## Sc$_3$FeRu$_2$ (P4/mmm, tetragonal)
r²SCAN results
states at the Fermi level: 0.60 per eV per atom